First-principles data

Q: What does ωB97M-V//ωB97X-D3(BJ) give for gas-phase Br⁺ formation via e⁻ + ZrBr → Zr + Br⁺ + 2e⁻ (remark: not checked against measurements; includes a large, rough spin-orbit shift; a ground state's spin is unsure; an atom's spin-orbit lowering may be too small)?
A: The thermodynamic threshold energy at 0 K is 15.61 eV.

Task: estimate the RPBE ΔSCF on r²SCAN+rVV10 geometries result for an N atom (bonded to 2 C and Hf, and to Ru of the surface; one of 3 alike) of intact adsorbed Hf(NMe2)4 on bare Ru(0001) (coverage 0.99 per nm²) (remark: not checked against measurements).
Answer: N 1s CLS (reference: N bonded to 2 C and Hf in gaseous Hf(NMe2)4, adsorbate-free surface WF added) 0.66 eV

Q: What does transition-state theory on r²SCAN+rVV10 give for the reaction [C2H5O]* + HfCl4 → Cl* + [C2H5O]HfCl3 at a full inhibitor layer of ethanol (bound by EtOH → C2H5O* + ½ H2; 6.7 per nm²) on bare W(110) (1.48 nm² cell, gas at 10 Pa) (remark: not checked against measurements; a higher saddle may lie on the way; a lower path may exist; an unconfirmed saddle; the separated products may be too high; with estimated vibrations)?
A: The log10 of the net turnover frequency in s⁻¹ at 150 °C, neglecting competing reactions is -18.6, the log10 of the net turnover frequency in s⁻¹ at 250 °C, neglecting competing reactions is -15.3 and the log10 of the net turnover frequency in s⁻¹ at 350 °C, neglecting competing reactions is -12.9.

Task: estimate the r²SCAN+rVV10 result for the reaction N-H* + HfCl4 → N-HfCl3* + HCl (first ligand exchange) on θ-TaN(0001), with a full layer of NH in the places of the next N (0.89 nm² cell).
Answer: R(H-Cl) in the transition-state geometry, new bond 1.50 angstrom, R(Hf-N) in the transition-state geometry, new bond 2.19 angstrom, d(N–H) at the TS (bond cleaved) 1.42 angstrom, d(Hf–Cl) at the TS (bond cleaved) 3.36 angstrom and lower bound on ν_imag at the transition state 662 cm⁻¹

Q: What does HSE give for substitutional F on one S site with an adjacent S vacancy on the opposite side of free-standing monolayer 2H-MoS2 (remark: not checked against measurements)?
A: The pair binding energy (isolated defects minus complex) for neutral defects is 0.31 eV.

Task: estimate the r²SCAN+rVV10 result for the V(001)/P4mm-BaTiO3(001)/V(001) junction in short circuit (16 cation planes thick, ending in TiO2 below and BaO above, bcc V strained to fit the film, abrupt single-domain model, polarized away from the top interface, planes counted from the interface that the polarization points away from) (remark: not checked against measurements; the electrode is strained by up to 5.9%).
Answer: cation–anion polar displacement along the film normal in cation plane 13 0.11 angstrom, cation–anion polar displacement along the film normal in cation plane 14 0.11 angstrom, cation–anion polar displacement along the film normal in cation plane 15 0.09 angstrom and cation–anion polar displacement along the film normal in cation plane 16 0.01 angstrom

Task: estimate the PBE0-D3(BJ)/SMD//B3LYP-D4 result for Si–Si bond scission by NH2O⁻ in water for the silicon model cluster Si(SiH3)2(OH)–SiH3 (3 further explicit waters, etchant at 1 mol/L, associative path) (remark: this method missed its lab check; the change with temperature is unreliable).
Answer: base-10 logarithm of the per-bond Eyring rate in s⁻¹ at 80 °C and an etchant concentration of 1 mol L⁻¹ 5.1

Task: estimate the HSE06-D3(BJ)//r²SCAN+rVV10 result for the reaction Hf(NMe2)4 → Hf(NMe2)3* + NMe2* (dissociative adsorption) on clean AlN(10-10) (0.93 nm² cell) (remark: r2SCAN+rVV10 missed its lab check on barriers; a barrierless path may exist; a higher saddle may lie on the way; a lower path may exist; crowded by its periodic images; the saddle covers only a later part of the step).
Answer: barrier height with respect to the start of the path 0.29 eV, transition state energy with respect to the isolated reactants -5.56 eV and activation energy of the reverse reaction 0.19 eV

Task: estimate the CCSD(T)//ωB97X-D3(BJ) result for the gas-phase dissociative ionization e⁻ + Ta(O)Me → TaO + CH3⁺ + 2 e⁻ (remark: not checked against measurements).
Answer: thermodynamic threshold energy at 0 K 12.29 eV

Q: What does HSE give for a substitutional carbon impurity at the nitrogen site in h-BN (at the measured lattice, charge 0, spin 1/2, about D3h symmetry, nucleus: C with 3 B at 1.51 Å, part of the defect and with the most spin)?
A: The ¹³C hyperfine tensor eigenvalue with the smallest absolute value is -26.2 MHz, the middle principal component of the carbon-13 HFC tensor (ordered by magnitude) is -26.2 MHz, the principal ¹³C hyperfine coupling constant of largest magnitude is 138 MHz and the core-polarization correction to the ¹³C Fermi-contact hyperfine coupling is -60.6 MHz.

Task: estimate the r²SCAN on r²SCAN+rVV10 geometries result for a C atom (in C2H5; bonded to 2 H and C, and to Si of the surface) of reacted GaEt3 (split into C4H10Ga (on Co and Si) and C2H5 (on Si)) on bare CoSi2(111) slab whose topmost trilayer is Si–Co–Si (coverage 0.91 per nm²) (remark: other products may be lower).
Answer: ground-state Bader charge of C -0.64 e, Bader charge of C with the core hole (hole charge included) -1.34 e and increase in the adsorbate's Bader electron population with the core hole (an overestimate of the charge transfer) 0.50

Task: estimate the GGA-PBEsol result for the band of the rock of CH3 bonded to N (mixed with the bend of OH bonded to Si; the 2nd highest in wavenumber of 4 such; one mode per cell) at the reacting site after the step O-H* + O-Hf(C5H5)(NMe2)2* → (O)2Hf(C5H5)(NMe2)* + HNMe2 (earlier: HfCp(NMe2)3 binds at O-H and loses NMe2 as HNMe2) on amorphous SiO2 with 4.1 OH per nm² (1.5 nm² cell) (remark: not checked against measurements; one small patch, and a learned potential made the glass; the product may have lower forms; rough, from few k-points).
Answer: total in-plane IR intensity per cell (both components added) 9.7 km/mol

Task: estimate the r²SCAN+rVV10//rev-vdW-DF2 result for the reaction Mo(PhMe)2* + O* → Mo(cyclo[C(CH2)CHCHCHCHCH])(PhMe)* + OH* on Mo(110) (remark: this method puts whole depositions too far uphill).
Answer: reaction energy with each species adsorbed separately -2.79 eV

Task: estimate the ωB97M-V without VV10//ωB97X-D3(BJ) result for gaseous Ga(EtCp)Me (name: (ethylcyclopentadienyl)(methyl)gallium).
Answer: total dipole moment 0.94 D

Task: estimate the LAK on r²SCAN geometries result for a Zn atom (bonded to 4 O; 3.43 Å from the defect) at interstitial H (charge -1; as a hydroxyl; nearest metals Zn at 2.4 Å, Ga at 2.5 Å, In at 2.5 Å, In at 2.8 Å and Ga at 3.2 Å) in amorphous InGaZnO4 of low density (5.53 g/cm³) (remark: such values missed their lab check; a learned potential made the glass; metals trap two of the electrons, and in HSE06 such forms are almost never as stable as charge +1; includes a lasting rearrangement of the glass).
Answer: C_Q(⁶⁷Zn) -20.4 MHz

Task: estimate the transition-state theory on r²SCAN+rVV10 result for tetrakis(dimethylamido)hafnium adsorbed on a full inhibitor layer of acetylacetone (enol) (bound by Hacac + OH* → C5H7O2* + H2O; 2.8 per nm²) on wurtzite CoO(0001) with 5.7 bridging OH per nm² (a model of native cobalt oxide) (1.40 nm² cell, gas at 10 Pa) (remark: not checked against measurements; with estimated vibrations).
Answer: log₁₀ of the equilibrium fractional surface coverage of the undissociated molecule at 250 °C, reactions excluded -8.8

Q: What does BEEF-vdW + harmonic transition-state theory on rescaled rev-vdW-DF2 geometries and vibrations give for B migration (inward) at tetragonal MoSi2(112) (Si termination) (1.2 B atoms/nm², from its most stable site on the surface to that up to 2.15 Å deep) (remark: not checked against measurements)?
A: The rate constant at 200 °C expressed as log₁₀(k/s⁻¹) is 10.4, the rate constant at 300 °C expressed as log₁₀(k/s⁻¹) is 10.8 and the rate constant at 400 °C expressed as log₁₀(k/s⁻¹) is 11.1.

Q: What does DFT-LDA give for Y-doped anatase TiO2 with 2 Y substituting for Ti and 1 oxygen vacancy per 12 formula units (lowest arrangement found, stress-free, space group P1, the ideal anatase cell's axes a ≤ b) (remark: not checked against measurements; the cell is polar, so this may be a frozen ferroelectric's response; includes local shifts around the defects)?
A: The ionic polarization calculated from formal charges is 1.2 μC/cm2.

Q: What does optB88-vdW//rev-vdW-DF2 give for CHCHCHCO adsorbed on the Cu(111) surface (remark: the same calculation in rev-vdW-DF2 missed its lab check)?
A: The formation energy taking CH4(g), H2O(g) and H2(g) as reference states is 6.30 eV.

Q: What does r²SCAN on HSE06 geometries give for Mn on Hf's site in monoclinic HfO2 [P21/c] (charge +1, spin 2, about C1 symmetry, nucleus: O with 1 Mn at 2.07 Å and 3 Hf at 2.20 to 2.54 Å, 2.07 Å from the atom with the most spin) (remark: the ground state is unsure)?
A: The CQ(¹⁷O) is -2.72 MHz and the atomic spin population (Voronoi partitioning) is 0.100 electrons.

Task: estimate the r²SCAN+rVV10 result for Mo_5 supported on hydroxylated α-Al2O3 (0001) with 15.3 bridging OH/nm² (lowest heaped or upright form).
Answer: shortest Mo-Mo bond length in the cluster 2.25 angstrom, min. distance to a surface oxygen atom 2.23 angstrom, Q_Bader of the cluster 0.20 e, total Hirshfeld spin moment of the cluster 1.7 Bohr magnetons and adhesion energy from a single-point free-cluster reference at the supported geometry (positive if bound) 3.34 eV

Q: What does dielectric-dependent range-separated hybrid r²SCAN give for the in-plane V_O–V_O complex in freestanding single-layer SnO (remark: such values missed their lab check)?
A: The double acceptor level (-/2-) above Ev is 4.18 eV, the double acceptor level (-/2-) below Ec is 1.44 eV and the vacuum-aligned ε(-1/-2) is -2.88 eV.

Q: What does HSE06 + Boltzmann transport with a constant mean free path give for Ti2InC MAX phase (r2SCAN structure) (remark: the same calculation in r2SCAN missed its lab check; the mean Hall coefficient's sign depends on the scattering that is assumed; so anisotropic that a polycrystal's value can lie far from the mean)?
A: The initial slope dρ_H/dB of the ordinary Hall resistivity for B ∥ a at 295 K (negative if electron-like) is -2.32 ×10⁻¹⁰ m³/C, the weak-field ordinary Hall constant at 295 K for a c-axis field (positive if hole-like) is 3.25 ×10⁻¹⁰ m³/C and the direction-averaged ordinary low-field Hall coefficient RH at 295 K (negative for electrons) is -0.465 ×10⁻¹⁰ m³/C.

Q: What does rev-vdW-DF2//r²SCAN+rVV10 give for the reaction Y* + 3 F* + 2 Al(CH3)3(g) → Y vacancy + YF(CH3)2(g) + 2 AlF(CH3)2(g) at a top Y atom (originally bonded to 8 F) on YF3 (010) (1.66 nm² cell) (remark: r2SCAN+rVV10 missed its lab check on which materials etch)?
A: The overall ΔE per removed atom is 6.77 eV.